Calculated properties

| Formula | Symmetry | Method | Result |
|---|---|---|---|
| C16H11BrO2 | P-1 | r2SCAN + spin-orbit coupling | valence spin splitting 0.00 meV; valence spin splitting coefficient α 0.00 eV Å; conduction spin splitting 0.00 meV; conduction spin splitting coefficient α 0.00 eV Å |
| Ba2Pt4In3 | Cmce | r2SCAN | colour CIELAB (L*) 76; colour CIELAB (a*) 2; colour CIELAB (b*) 4; colour CIELAB (C*) 4 |
| Ni-Ir-Zn compound Ni6IrZn | P4/mmm | r2SCAN | mean Bader charge (Ni) 0.04 e; mean Bader charge (Ir) -0.51 e; mean Bader charge (Zn) 0.29 e |
| AuSn3 | I4/mmm | r2SCAN | volume 25.8 Å³/atom |